Compound  Space group  System  Theory  Computed bandgap [eV]
Sr2MgCd3  Cm  on the lattice of Sr2MgAl3  HSE06  0.00
Mn-V-Cr compound MnV5Cr2  I4/mmm  lattice parameters set to TiV5Cr2 values  LDA  0.00